Calculated properties

Crystal; Symmetry; Case; Functional; Remark; Surface energy [J/m²]
Li2MgCrRe2B6P12(0 0 1) surface; Cm, no. 8; no spin; r²SCAN; -; 1.02
MgInSbTe; R3m; (01-15) surface; r²SCAN+rVV10; may be polar; 0.65
ThNb3O6(0001) surface; P6_322, no. 182; -; r²SCAN; -; 1.38
Nb6RhAl(3 1 2) surface; Pm-3, no. 200; -; r²SCAN; -; 2.49
ScTi4C4O(1 3 0) surface; P4_2/m, no. 84; -; r²SCAN; -; 1.77
ZnIn22SnO32(1 0 0) surface; P-42m, no. 111; -; GGA-PBEsol; -; 0.61
UCo; I213; (211) surface, no spin; r²SCAN; -; 2.21
Ni3Pt7; C2/m; (11-1) surface; r²SCAN; -; 2.01
Na3MgBiSe(0 1 0) surface; Cc, no. 9; -; r²SCAN+rVV10; -; 0.39
copper antimony disulphide(1 1 2) surface; C2/c, no. 15; -; r²SCAN+rVV10; -; 0.42
Cs3LiHfO4(1 0 -2) surface; P2_1/m, no. 11; -; r²SCAN; -; 0.25
LiPd2Be15; R-3m; (01-12) surface; r²SCAN; -; 2.16
nitrosyl fluoroborate(0 1 1) surface; P2_12_12_1, no. 19; -; r²SCAN+D3; -; 0.24
Nb6N7(02-21) surface; R-3, no. 148; -; GGA-PBEsol; -; 1.76
Zn3AlPS3(1 2 4) surface; Amm2, no. 38; -; r²SCAN; -; 0.67
ordered In0.2Al0.8P(1 0 1) surface; I-4, no. 82; -; r²SCAN; -; 1.26
Ca3MgO(1 0 0) surface; Pm-3m, no. 221; -; r²SCAN; -; 0.60
Cd7SiAs6(1 1 0) surface; P2_13, no. 198; -; r²SCAN+rVV10; perhaps lowered by a distortion; 0.58
Ho4CSe3(0 1 0) surface; Cmmm, no. 65; -; r²SCAN; -; 0.73
PdBe5(1 1 1) surface; F-43m, no. 216; -; r²SCAN; -; 2.26
BaLa4Si3O13(0 1 0) surface; P2_1/m, no. 11; -; r²SCAN; may be polar; 1.75
TiGeCl6; R3; (01-15) surface; r²SCAN+rVV10; -; 0.19
CuGaGeSiAs2P2(0 1 0) surface; P1, no. 1; -; r²SCAN; may be polar; 0.97
Cu2Se; P21/c; (100) surface; r²SCAN+rVV10; -; 0.20